Relaxed structures from a DFT study of interstitial Al at the Si core of the basal 30° Shockley partial in SiC (P63mc)

They can include metastable forms and reference structures, such as a clean host or a free molecule. Learned potentials proposed many of the starting structures, and made any amorphous part.

The defect in the perfect supercell (AlC448Si448, charge +1), relaxed in r2SCAN:
897
Lattice="18.6574 -20.1532 -1.5388 18.6574 20.1532 1.5388 0 0 12.3107" pbc="T T T"
Si 18.571 -19.999 -1.511
Si 17.755 -17.592 0.019
C 17.765 -15.711 0.007
Si 15.984 -15.099 0.004
Si 21.326 -15.092 0.005
C 15.988 -13.216 0.003
C 21.323 -13.211 0.003
Si 14.21 -12.589 0.002
Si 19.544 -12.581 0.003
Si 24.878 -12.587 0.003
C 14.213 -10.696 0.002
C 19.545 -10.691 0.002
C 24.876 -10.696 0.002
Si 10.66 -10.079 0.001
Si 15.989 -10.071 0.002
Si 21.322 -10.069 0.002
Si 26.654 -10.075 0.002
C 10.661 -8.19 0.001
C 15.991 -8.185 0.002
C 21.322 -8.183 0.002
C 26.653 -8.187 0.002
Si 7.113 -7.573 0
Si 12.438 -7.558 0.001
Si 17.768 -7.553 0.002
Si 23.1 -7.553 0.002
Si 28.43 -7.558 0.002
C 7.119 -5.678 -0.001
C 12.438 -5.663 0.001
C 17.768 -5.66 0.002
C 23.099 -5.661 0.002
C 28.43 -5.664 0.002
Si 5.343 -5.089 0.004
Si 10.664 -5.043 0.001
Si 15.992 -5.038 0.001
Si 21.322 -5.037 0.002
Si 26.653 -5.039 0.002
Si 31.982 -5.044 0.001
C 5.414 -3.188 -0.013
C 10.664 -3.153 0
C 15.991 -3.151 0.001
C 21.323 -3.15 0.002
C 26.654 -3.151 0.002
C 31.988 -3.152 0.002
Si 3.708 -2.61 -0.04
Si 8.893 -2.522 -0.001
Si 14.216 -2.521 0.001
Si 19.546 -2.52 0.002
Si 24.876 -2.52 0.002
Si 30.207 -2.521 0.003
C 3.489 -0.651 0.013
C 8.881 -0.627 0.001
C 14.213 -0.627 0.001
C 19.545 -0.627 0.002
C 24.877 -0.626 0.002
C 30.208 -0.625 0.003
C 35.525 -0.593 0.009
Si 5.331 -0.002 0.011
Si 10.663 -0.002 0.001
Si 15.992 -0.004 0.001
Si 21.323 -0.004 0.002
Si 26.653 -0.003 0.002
Si 31.98 0.002 0.004
Al 1.595 -1.62 0.314
Si 18.654 -20.134 1.543
C 15.102 -15.731 1.544
C 20.432 -15.711 1.546
Si 18.652 -15.091 1.548
C 13.325 -13.224 1.541
C 18.655 -13.211 1.543
C 23.989 -13.215 1.544
Si 16.876 -12.584 1.542
Si 22.212 -12.583 1.543
C 11.549 -10.701 1.54
C 16.879 -10.693 1.541
C 22.211 -10.692 1.542
Si 13.325 -10.075 1.541
Si 18.656 -10.069 1.541
Si 23.989 -10.071 1.542
C 7.997 -8.195 1.541
C 13.326 -8.187 1.54
C 18.656 -8.183 1.541
C 23.988 -8.185 1.541
C 29.317 -8.19 1.541
Si 9.774 -7.562 1.54
Si 15.103 -7.555 1.54
Si 20.434 -7.553 1.541
Si 25.765 -7.556 1.541
C 9.774 -5.666 1.54
C 15.103 -5.662 1.54
C 20.434 -5.66 1.541
C 25.765 -5.662 1.541
C 31.095 -5.666 1.541
Si 8 -5.049 1.541
Si 13.327 -5.04 1.54
Si 18.657 -5.037 1.54
Si 23.988 -5.038 1.541
Si 29.318 -5.041 1.541
C 8.006 -3.155 1.54
C 13.326 -3.151 1.54
C 18.657 -3.15 1.54
C 23.988 -3.15 1.541
C 29.32 -3.152 1.541
Si 11.552 -2.521 1.54
Si 16.88 -2.52 1.54
Si 22.211 -2.52 1.54
Si 27.542 -2.521 1.541
Si 32.876 -2.52 1.539
C 6.208 -0.629 1.541
C 11.547 -0.627 1.54
C 16.879 -0.627 1.54
C 22.211 -0.627 1.54
C 27.543 -0.626 1.541
C 32.87 -0.623 1.543
C 0.898 -0.383 1.525
Si 7.999 0.001 1.539
Si 13.327 -0.003 1.54
Si 18.657 -0.004 1.54
Si 23.988 -0.003 1.541
Si 29.317 -0.001 1.542
C 7.993 1.888 1.541
C 13.324 1.885 1.54
C 18.656 1.883 1.54
C 23.988 1.884 1.541
C 29.319 1.887 1.542
C 34.647 1.903 1.545
C 2.692 1.985 1.548
Si 9.774 2.519 1.54
Si 15.103 2.515 1.54
Si 20.433 2.513 1.54
Si 25.764 2.515 1.541
Si 31.093 2.521 1.542
Si 4.467 2.568 1.548
C 4.453 4.445 1.542
C 9.771 4.412 1.54
C 15.101 4.408 1.54
C 20.433 4.406 1.54
C 25.765 4.41 1.541
C 31.095 4.415 1.542
Si 7.997 5.041 1.541
Si 13.325 5.033 1.54
Si 18.656 5.028 1.54
Si 23.988 5.03 1.54
Si 29.317 5.037 1.541
C 7.995 6.928 1.54
C 13.324 6.92 1.54
C 18.656 6.916 1.54
C 23.989 6.919 1.54
C 29.318 6.926 1.541
Si 16.878 7.545 1.54
Si 22.211 7.544 1.54
Si 11.549 7.555 1.541
Si 27.54 7.553 1.54
C 11.547 9.449 1.541
C 16.877 9.438 1.541
C 22.212 9.438 1.539
C 27.541 9.449 1.54
Si 13.324 10.069 1.541
Si 18.655 10.056 1.54
Si 23.988 10.064 1.539
C 18.656 11.942 1.539
C 13.324 11.959 1.541
C 23.99 11.955 1.538
Si 20.44 12.549 1.528
Si 15.101 12.584 1.542
C 20.46 14.422 1.494
C 15.1 14.483 1.539
C 18.677 17.032 1.464
Si 16.886 17.66 1.535
C 18.651 -18.237 1.553
Si 20.424 -17.591 1.558
Si 6.244 -2.525 1.553
Si 34.633 0.015 1.555
Si 2.685 0.154 1.625
Si 18.701 15.07 1.594
C 21.378 17.031 3.021
Si 17.762 -17.615 3.087
C 17.766 -15.724 3.086
Si 15.987 -15.105 3.083
Si 21.324 -15.097 3.085
C 15.99 -13.219 3.081
C 21.323 -13.214 3.082
Si 14.212 -12.591 3.08
Si 19.545 -12.583 3.082
Si 24.879 -12.587 3.082
C 14.214 -10.698 3.079
C 19.545 -10.692 3.081
C 24.876 -10.696 3.081
Si 10.66 -10.079 3.079
Si 15.99 -10.072 3.08
Si 21.323 -10.069 3.081
Si 26.654 -10.075 3.08
C 10.661 -8.19 3.079
C 15.991 -8.185 3.079
C 21.322 -8.183 3.08
C 26.653 -8.188 3.08
Si 7.105 -7.564 3.077
Si 12.438 -7.558 3.079
Si 17.768 -7.553 3.08
Si 23.1 -7.553 3.08
Si 28.43 -7.558 3.08
C 7.102 -5.664 3.076
C 12.438 -5.663 3.079
C 17.768 -5.66 3.079
C 23.099 -5.661 3.08
C 28.43 -5.664 3.08
Si 5.319 -5.05 3.07
Si 10.663 -5.042 3.079
Si 15.992 -5.038 3.079
Si 21.323 -5.037 3.079
Si 26.653 -5.039 3.08
Si 31.981 -5.044 3.081
C 10.663 -3.152 3.079
C 15.991 -3.151 3.079
C 21.323 -3.15 3.079
C 26.654 -3.151 3.079
C 31.987 -3.152 3.077
C 5.323 -3.148 3.069
Si 3.556 -2.494 3.066
Si 8.892 -2.522 3.08
Si 14.216 -2.52 3.079
Si 19.546 -2.52 3.079
Si 24.877 -2.52 3.079
Si 30.207 -2.521 3.079
C 3.553 -0.593 3.092
C 8.88 -0.626 3.078
C 14.213 -0.626 3.079
C 19.545 -0.627 3.079
C 24.877 -0.626 3.08
C 30.207 -0.625 3.081
C 35.54 -0.62 3.078
Si 5.339 0.015 3.088
Si 10.662 -0.001 3.078
Si 15.992 -0.004 3.079
Si 21.323 -0.004 3.079
Si 26.653 -0.003 3.08
Si 31.979 0 3.083
C 5.335 1.901 3.081
C 10.659 1.886 3.079
C 15.99 1.884 3.079
C 21.322 1.884 3.079
C 26.654 1.885 3.08
C 31.983 1.889 3.082
Si 7.114 2.527 3.083
Si 12.438 2.517 3.079
Si 17.768 2.513 3.079
Si 23.099 2.514 3.079
Si 28.429 2.518 3.08
Si 33.754 2.529 3.085
C 7.109 4.419 3.081
C 12.436 4.41 3.079
C 17.767 4.407 3.079
C 23.099 4.408 3.079
C 28.43 4.412 3.08
Si 10.661 5.037 3.08
Si 15.99 5.03 3.079
Si 21.322 5.028 3.079
Si 26.652 5.034 3.08
Si 31.98 5.042 3.081
Si 5.338 5.056 3.084
C 10.659 6.924 3.08
C 15.989 6.917 3.079
C 21.322 6.916 3.079
C 26.653 6.922 3.079
Si 14.211 7.548 3.08
Si 19.544 7.544 3.079
Si 24.876 7.55 3.079
Si 8.885 7.559 3.08
Si 30.205 7.558 3.08
C 14.208 9.44 3.08
C 19.545 9.437 3.08
C 24.877 9.445 3.079
C 8.883 9.452 3.08
Si 10.66 10.074 3.08
Si 15.984 10.056 3.08
Si 21.323 10.055 3.079
Si 26.653 10.069 3.079
C 15.98 11.937 3.08
C 21.324 11.942 3.078
Si 12.437 12.591 3.08
Si 17.753 12.557 3.079
Si 23.098 12.583 3.079
C 17.727 14.435 3.085
C 23.086 14.479 3.074
Si 15.985 15.097 3.078
Si 21.252 15.071 3.065
C 16.009 17.002 3.072
Si 19.49 16.75 3.17
Si 18.65 -20.148 4.619
C 18.656 -18.26 4.623
Si 20.43 -17.62 4.622
C 15.102 -15.736 4.62
C 20.433 -15.729 4.621
Si 18.655 -15.103 4.622
C 13.326 -13.225 4.619
C 18.657 -13.218 4.621
C 23.988 -13.221 4.62
Si 16.878 -12.588 4.619
Si 22.213 -12.585 4.62
C 11.549 -10.701 4.618
C 16.88 -10.695 4.619
C 22.211 -10.694 4.619
Si 13.325 -10.076 4.618
Si 18.656 -10.069 4.619
Si 23.989 -10.071 4.619
C 7.995 -8.192 4.616
C 13.326 -8.188 4.618
C 18.656 -8.183 4.618
C 23.988 -8.185 4.619
C 29.317 -8.19 4.619
Si 9.772 -7.56 4.617
Si 15.103 -7.555 4.618
Si 20.434 -7.553 4.619
Si 25.765 -7.556 4.619
C 9.771 -5.664 4.616
C 15.103 -5.662 4.618
C 20.434 -5.66 4.618
C 25.765 -5.662 4.619
C 31.093 -5.666 4.619
Si 7.995 -5.044 4.614
Si 13.327 -5.039 4.617
Si 18.657 -5.037 4.618
Si 23.988 -5.038 4.619
Si 29.317 -5.041 4.619
C 7.994 -3.152 4.614
C 13.326 -3.151 4.617
C 18.657 -3.15 4.618
C 23.988 -3.15 4.618
C 29.319 -3.152 4.618
Si 6.22 -2.522 4.613
Si 11.552 -2.521 4.617
Si 16.881 -2.52 4.618
Si 22.211 -2.52 4.618
Si 27.541 -2.521 4.618
Si 32.865 -2.524 4.621
C 0.889 -0.62 4.618
C 6.218 -0.623 4.619
C 11.547 -0.626 4.617
C 16.879 -0.627 4.618
C 22.211 -0.627 4.618
C 27.542 -0.626 4.619
C 32.874 -0.625 4.62
Si 2.658 0.017 4.633
Si 7.999 0.001 4.619
Si 13.326 -0.003 4.617
Si 18.657 -0.004 4.618
Si 23.988 -0.003 4.618
Si 29.317 -0.002 4.62
Si 34.647 0.004 4.62
C 2.663 1.904 4.622
C 7.996 1.889 4.62
C 13.324 1.885 4.618
C 18.656 1.883 4.618
C 23.988 1.884 4.618
C 29.318 1.887 4.619
C 34.648 1.893 4.622
Si 4.443 2.533 4.622
Si 9.775 2.52 4.619
Si 15.103 2.515 4.618
Si 20.434 2.513 4.618
Si 25.764 2.515 4.618
Si 31.092 2.52 4.62
C 4.442 4.424 4.619
C 9.772 4.413 4.619
C 15.101 4.408 4.618
C 20.433 4.406 4.618
C 25.765 4.41 4.618
C 31.095 4.415 4.62
Si 7.999 5.042 4.62
Si 13.325 5.032 4.619
Si 18.656 5.028 4.618
Si 23.988 5.03 4.618
Si 29.316 5.037 4.619
C 7.995 6.929 4.62
C 13.323 6.919 4.619
C 18.656 6.915 4.618
C 23.988 6.919 4.618
C 29.318 6.925 4.619
Si 16.878 7.545 4.619
Si 22.211 7.545 4.618
Si 11.549 7.554 4.619
Si 27.541 7.553 4.618
C 11.547 9.448 4.619
C 16.877 9.438 4.619
C 22.212 9.438 4.619
C 27.542 9.448 4.618
Si 13.324 10.069 4.619
Si 18.655 10.056 4.62
Si 23.987 10.065 4.618
C 18.654 11.944 4.622
C 13.323 11.959 4.619
C 23.987 11.955 4.617
Si 15.1 12.583 4.618
Si 20.44 12.556 4.628
C 15.098 14.483 4.619
Si 18.649 15.03 4.627
Si 16.865 17.636 4.629
C 20.447 14.435 4.653
C 18.594 16.959 4.718
C 5.328 -3.152 6.15
Si 3.555 -2.521 6.141
C 21.318 17.002 6.133
Si 17.765 -17.631 6.158
C 17.769 -15.736 6.161
Si 15.988 -15.109 6.158
Si 21.323 -15.103 6.157
C 15.992 -13.222 6.158
C 21.323 -13.219 6.158
Si 14.213 -12.592 6.157
Si 19.546 -12.583 6.157
Si 24.878 -12.59 6.158
C 14.214 -10.699 6.157
C 19.546 -10.693 6.157
C 24.876 -10.698 6.158
Si 10.66 -10.079 6.156
Si 15.99 -10.072 6.157
Si 21.323 -10.069 6.157
Si 26.654 -10.075 6.158
C 10.661 -8.19 6.155
C 15.991 -8.185 6.157
C 21.322 -8.183 6.157
C 26.653 -8.188 6.158
Si 7.108 -7.564 6.155
Si 12.438 -7.558 6.156
Si 17.768 -7.553 6.157
Si 23.1 -7.553 6.157
Si 28.43 -7.558 6.158
C 7.108 -5.666 6.155
C 12.437 -5.663 6.156
C 17.768 -5.66 6.157
C 23.1 -5.661 6.157
C 28.43 -5.664 6.158
Si 5.333 -5.047 6.151
Si 10.662 -5.041 6.155
Si 15.992 -5.038 6.156
Si 21.323 -5.037 6.157
Si 26.653 -5.039 6.158
Si 31.979 -5.044 6.158
C 10.66 -3.152 6.155
C 15.992 -3.151 6.156
C 21.323 -3.15 6.157
C 26.654 -3.151 6.157
C 31.977 -3.153 6.158
Si 8.886 -2.522 6.153
Si 14.216 -2.52 6.156
Si 19.546 -2.52 6.157
Si 24.877 -2.52 6.157
Si 30.202 -2.521 6.158
C 3.552 -0.622 6.159
C 8.883 -0.626 6.156
C 14.213 -0.626 6.156
C 19.545 -0.627 6.157
C 24.877 -0.626 6.157
C 30.208 -0.626 6.158
C 35.538 -0.626 6.159
Si 5.332 0.004 6.157
Si 10.662 -0.002 6.156
Si 15.991 -0.004 6.157
Si 21.323 -0.004 6.157
Si 26.653 -0.003 6.158
Si 31.982 0 6.158
C 5.329 1.892 6.158
C 10.66 1.886 6.157
C 15.99 1.884 6.157
C 21.322 1.883 6.157
C 26.653 1.885 6.157
C 31.983 1.888 6.159
Si 7.109 2.523 6.158
Si 12.438 2.517 6.157
Si 17.768 2.513 6.157
Si 23.099 2.514 6.157
Si 28.428 2.517 6.158
Si 33.756 2.523 6.159
C 7.106 4.416 6.158
C 12.436 4.41 6.158
C 17.767 4.407 6.157
C 23.099 4.408 6.157
C 28.43 4.412 6.157
Si 5.332 5.046 6.158
Si 10.662 5.037 6.158
Si 15.99 5.03 6.157
Si 21.322 5.028 6.157
Si 26.652 5.034 6.157
Si 31.981 5.04 6.158
C 10.66 6.924 6.158
C 15.989 6.918 6.158
C 21.323 6.916 6.157
C 26.653 6.922 6.157
Si 14.213 7.55 6.157
Si 19.545 7.543 6.157
Si 24.876 7.55 6.157
Si 8.885 7.559 6.158
Si 30.205 7.557 6.157
C 14.21 9.443 6.158
C 19.546 9.436 6.158
C 24.877 9.445 6.156
C 8.883 9.452 6.158
Si 10.66 10.074 6.158
Si 15.987 10.061 6.157
Si 21.325 10.053 6.161
Si 26.653 10.071 6.156
C 15.984 11.948 6.158
C 21.328 11.936 6.164
Si 12.436 12.591 6.158
Si 17.76 12.567 6.166
Si 23.099 12.582 6.156
C 17.753 14.45 6.177
C 23.102 14.483 6.156
Si 15.987 15.1 6.159
Si 21.326 15.094 6.155
C 15.979 16.997 6.16
Si 19.539 17.635 6.161
C 18.659 -18.268 7.709
Si 20.43 -17.616 7.691
C 15.1 -15.733 7.695
C 20.431 -15.729 7.697
Si 18.654 -15.094 7.692
C 13.325 -13.224 7.696
C 18.658 -13.213 7.694
C 23.988 -13.222 7.696
Si 16.878 -12.586 7.696
Si 22.212 -12.585 7.695
C 11.549 -10.701 7.695
C 16.879 -10.694 7.696
C 22.211 -10.694 7.696
Si 13.325 -10.075 7.695
Si 18.656 -10.069 7.696
Si 23.989 -10.071 7.696
C 7.997 -8.193 7.693
C 13.326 -8.187 7.694
C 18.656 -8.184 7.696
C 23.988 -8.185 7.696
C 29.318 -8.19 7.697
Si 9.774 -7.561 7.694
Si 15.103 -7.555 7.695
Si 20.434 -7.553 7.696
Si 25.765 -7.555 7.696
C 9.774 -5.665 7.694
C 15.103 -5.662 7.695
C 20.434 -5.66 7.696
C 25.765 -5.662 7.697
C 31.094 -5.665 7.699
Si 8 -5.044 7.691
Si 13.327 -5.04 7.694
Si 18.657 -5.037 7.696
Si 23.988 -5.038 7.696
Si 29.317 -5.041 7.698
C 7.996 -3.153 7.692
C 13.327 -3.151 7.694
C 18.657 -3.15 7.696
C 23.988 -3.15 7.696
C 29.318 -3.152 7.698
Si 6.223 -2.522 7.685
Si 11.553 -2.521 7.692
Si 16.881 -2.52 7.695
Si 22.211 -2.52 7.696
Si 27.541 -2.521 7.697
Si 32.863 -2.523 7.693
C 0.887 -0.63 7.71
C 6.218 -0.625 7.694
C 11.547 -0.626 7.696
C 16.879 -0.627 7.696
C 22.211 -0.627 7.696
C 27.542 -0.626 7.696
C 32.874 -0.626 7.699
Si 2.662 0.007 7.688
Si 7.999 0 7.694
Si 13.326 -0.003 7.696
Si 18.657 -0.004 7.696
Si 23.988 -0.004 7.696
Si 29.317 -0.002 7.696
Si 34.646 0.002 7.695
C 2.663 1.893 7.699
C 7.994 1.888 7.696
C 13.324 1.885 7.696
C 18.656 1.883 7.696
C 23.988 1.884 7.696
C 29.318 1.887 7.697
C 34.649 1.89 7.699
Si 4.442 2.527 7.695
Si 9.774 2.519 7.696
Si 15.103 2.515 7.696
Si 20.433 2.513 7.696
Si 25.764 2.515 7.696
Si 31.091 2.52 7.696
C 4.441 4.419 7.697
C 9.771 4.413 7.696
C 15.101 4.408 7.696
C 20.433 4.406 7.696
C 25.765 4.409 7.696
C 31.094 4.414 7.696
Si 7.997 5.041 7.696
Si 13.326 5.033 7.697
Si 18.656 5.029 7.696
Si 23.988 5.03 7.696
Si 29.316 5.037 7.696
C 7.995 6.928 7.697
C 13.324 6.921 7.697
C 18.656 6.916 7.696
C 23.989 6.918 7.696
C 29.318 6.925 7.696
Si 16.879 7.547 7.696
Si 22.212 7.544 7.697
Si 11.549 7.555 7.697
Si 27.541 7.554 7.695
C 11.547 9.449 7.697
C 16.879 9.441 7.697
C 22.214 9.436 7.698
C 27.542 9.449 7.694
Si 13.324 10.07 7.696
Si 18.658 10.058 7.697
Si 23.989 10.065 7.695
C 18.659 11.944 7.699
C 13.323 11.959 7.697
C 23.99 11.957 7.694
Si 15.099 12.585 7.696
Si 20.434 12.578 7.693
C 15.096 14.483 7.697
C 20.433 14.481 7.694
Si 18.652 15.094 7.691
C 18.654 16.994 7.688
Si 16.874 17.628 7.69
Si 17.748 -17.586 9.218
C 17.761 -15.708 9.226
Si 15.982 -15.097 9.232
Si 21.324 -15.095 9.233
C 15.988 -13.215 9.235
C 21.323 -13.214 9.234
Si 14.21 -12.588 9.235
Si 19.545 -12.582 9.234
Si 24.878 -12.587 9.234
C 14.213 -10.696 9.234
C 19.545 -10.692 9.235
C 24.876 -10.696 9.234
Si 10.661 -10.079 9.233
Si 15.99 -10.071 9.234
Si 21.323 -10.069 9.235
Si 26.654 -10.075 9.235
C 10.662 -8.19 9.233
C 15.991 -8.185 9.234
C 21.322 -8.183 9.235
C 26.653 -8.187 9.235
Si 7.11 -7.567 9.232
Si 12.438 -7.558 9.233
Si 17.768 -7.553 9.235
Si 23.1 -7.553 9.235
Si 28.43 -7.558 9.236
C 7.111 -5.668 9.23
C 12.439 -5.663 9.233
C 17.768 -5.66 9.234
C 23.099 -5.661 9.235
C 28.429 -5.664 9.236
Si 5.337 -5.052 9.226
Si 10.665 -5.042 9.232
Si 15.992 -5.038 9.234
Si 21.323 -5.037 9.235
Si 26.653 -5.039 9.236
Si 31.984 -5.044 9.237
C 5.333 -3.154 9.229
C 10.665 -3.153 9.23
C 15.991 -3.151 9.234
C 21.323 -3.15 9.235
C 26.654 -3.151 9.236
C 31.986 -3.152 9.237
Si 3.565 -2.518 9.21
Si 8.895 -2.522 9.226
Si 14.216 -2.521 9.233
Si 19.546 -2.52 9.235
Si 24.876 -2.52 9.235
Si 30.205 -2.521 9.236
C 3.557 -0.621 9.227
C 8.879 -0.627 9.235
C 14.213 -0.627 9.234
C 19.545 -0.627 9.235
C 24.877 -0.626 9.235
C 30.207 -0.626 9.235
C 35.541 -0.629 9.244
Si 5.339 0.006 9.229
Si 10.661 -0.002 9.235
Si 15.992 -0.004 9.234
Si 21.323 -0.004 9.235
Si 26.653 -0.003 9.235
Si 31.979 0 9.235
Si 37.303 -0.001 9.24
C 5.329 1.891 9.236
C 10.658 1.886 9.235
C 15.99 1.884 9.235
C 21.322 1.883 9.235
C 26.653 1.885 9.235
C 31.981 1.889 9.235
Si 7.11 2.524 9.234
Si 12.438 2.517 9.235
Si 17.768 2.513 9.235
Si 23.099 2.514 9.235
Si 28.428 2.518 9.235
Si 33.751 2.528 9.233
C 7.106 4.415 9.235
C 12.436 4.41 9.235
C 17.767 4.407 9.235
C 23.099 4.407 9.235
C 28.43 4.412 9.235
Si 5.333 5.046 9.234
Si 10.661 5.037 9.235
Si 15.99 5.031 9.235
Si 21.322 5.027 9.234
Si 26.652 5.033 9.235
Si 31.979 5.042 9.235
C 10.66 6.924 9.236
C 15.99 6.919 9.235
C 21.322 6.914 9.234
C 26.654 6.922 9.234
Si 19.545 7.544 9.235
Si 24.877 7.549 9.234
Si 8.885 7.559 9.235
Si 14.214 7.551 9.235
Si 30.205 7.558 9.234
C 14.213 9.446 9.235
C 19.547 9.439 9.236
C 24.878 9.445 9.233
C 8.883 9.452 9.236
Si 10.661 10.075 9.236
Si 15.99 10.065 9.235
Si 21.324 10.06 9.233
Si 26.654 10.07 9.233
C 15.988 11.955 9.235
C 21.325 11.952 9.232
Si 12.437 12.592 9.236
Si 17.765 12.575 9.232
Si 23.101 12.584 9.231
C 17.763 14.471 9.229
C 23.1 14.484 9.23
Si 15.986 15.101 9.233
Si 21.323 15.1 9.225
C 15.983 16.997 9.228
C 21.322 16.998 9.224
Si 19.545 17.623 9.197
Si 6.255 -2.528 10.747
Si 2.688 0.046 10.732
C 18.625 16.964 10.699
C 18.637 -18.169 10.755
Si 20.433 -17.586 10.774
C 15.103 -15.73 10.774
C 20.434 -15.709 10.773
Si 18.651 -15.092 10.773
C 13.325 -13.223 10.774
C 18.655 -13.211 10.774
C 23.989 -13.215 10.772
Si 16.876 -12.583 10.774
Si 22.212 -12.583 10.774
C 11.548 -10.701 10.773
C 16.879 -10.693 10.774
C 22.211 -10.693 10.774
Si 13.324 -10.074 10.773
Si 18.656 -10.069 10.774
Si 23.989 -10.071 10.774
C 7.998 -8.195 10.77
C 13.326 -8.187 10.773
C 18.656 -8.183 10.774
C 23.988 -8.185 10.774
C 29.318 -8.19 10.774
Si 9.775 -7.563 10.772
Si 15.103 -7.555 10.773
Si 20.434 -7.553 10.774
Si 25.765 -7.555 10.774
C 9.776 -5.667 10.771
C 15.103 -5.662 10.773
C 20.434 -5.66 10.774
C 25.765 -5.662 10.774
C 31.094 -5.665 10.774
Si 8.003 -5.05 10.769
Si 13.327 -5.04 10.773
Si 18.657 -5.037 10.773
Si 23.988 -5.038 10.774
Si 29.317 -5.041 10.774
C 8.013 -3.156 10.764
C 13.327 -3.152 10.772
C 18.657 -3.15 10.773
C 23.988 -3.15 10.774
C 29.32 -3.151 10.775
Si 11.553 -2.521 10.771
Si 16.88 -2.52 10.773
Si 22.211 -2.52 10.774
Si 27.541 -2.52 10.774
Si 32.871 -2.522 10.775
C 0.909 -0.651 10.834
C 6.205 -0.631 10.779
C 11.547 -0.627 10.773
C 16.879 -0.627 10.773
C 22.211 -0.627 10.774
C 27.542 -0.626 10.774
C 32.871 -0.623 10.775
Si 7.997 0 10.776
Si 13.327 -0.003 10.773
Si 18.657 -0.004 10.773
Si 23.988 -0.003 10.774
Si 29.317 -0.001 10.774
Si 34.634 0.015 10.771
C 2.663 1.908 10.777
C 7.992 1.886 10.774
C 13.324 1.885 10.773
C 18.656 1.883 10.774
C 23.988 1.884 10.774
C 29.318 1.887 10.774
C 34.645 1.901 10.771
Si 4.448 2.535 10.773
Si 9.774 2.519 10.774
Si 15.103 2.515 10.773
Si 20.433 2.513 10.774
Si 25.764 2.515 10.774
Si 31.092 2.521 10.774
C 4.442 4.423 10.776
C 9.77 4.412 10.774
C 15.101 4.408 10.774
C 20.433 4.406 10.774
C 25.765 4.409 10.774
C 31.095 4.415 10.774
Si 7.997 5.04 10.773
Si 13.326 5.034 10.774
Si 18.656 5.029 10.773
Si 23.988 5.03 10.773
Si 29.316 5.037 10.774
C 7.995 6.927 10.774
C 13.325 6.921 10.774
C 18.655 6.916 10.773
C 23.989 6.918 10.773
C 29.318 6.925 10.773
Si 16.879 7.548 10.774
Si 22.212 7.543 10.771
Si 11.549 7.555 10.774
Si 27.541 7.553 10.773
C 11.548 9.45 10.774
C 16.879 9.443 10.774
C 22.215 9.436 10.769
C 27.542 9.448 10.772
Si 13.326 10.071 10.774
Si 18.657 10.061 10.774
Si 23.989 10.063 10.771
C 13.326 11.961 10.774
C 18.657 11.953 10.773
C 23.991 11.955 10.769
Si 15.103 12.589 10.776
Si 20.436 12.572 10.769
C 15.106 14.488 10.778
C 20.435 14.478 10.762
Si 18.645 15.062 10.767
Si 16.852 17.627 10.761
Si 19.5 17.542 12.16
C 5.319 1.884 12.316
C 10.659 1.886 12.312
C 15.99 1.884 12.312
C 21.322 1.883 12.312
C 26.654 1.885 12.313
C 31.984 1.891 12.314
Si 7.11 2.519 12.312
Si 12.438 2.517 12.312
Si 17.768 2.513 12.312
Si 23.099 2.514 12.312
Si 28.429 2.518 12.313
Si 33.754 2.531 12.314
C 7.105 4.413 12.312
C 12.435 4.41 12.312
C 17.767 4.407 12.312
C 23.1 4.408 12.312
C 28.43 4.412 12.313
Si 10.661 5.037 12.312
Si 15.99 5.03 12.312
Si 21.322 5.028 12.312
Si 26.652 5.034 12.313
Si 31.98 5.043 12.313
Si 5.337 5.057 12.311
C 10.659 6.924 12.312
C 15.99 6.918 12.312
C 21.323 6.916 12.311
C 26.654 6.922 12.312
Si 19.545 7.543 12.312
Si 24.876 7.549 12.312
Si 8.885 7.559 12.312
Si 14.214 7.551 12.313
Si 30.204 7.558 12.312
C 14.213 9.446 12.313
C 19.546 9.437 12.311
C 24.877 9.445 12.311
C 8.883 9.452 12.313
Si 21.326 10.05 12.306
Si 10.661 10.075 12.313
Si 15.99 10.065 12.313
Si 26.654 10.068 12.31
C 21.329 11.933 12.301
C 15.991 11.955 12.313
Si 12.437 12.592 12.313
Si 17.767 12.582 12.314
Si 23.102 12.573 12.307
C 17.777 14.478 12.324
C 23.109 14.479 12.304
Si 16.001 15.103 12.32
Si 21.328 15.063 12.3
C 16.001 17.005 12.316
C 21.323 16.996 12.307
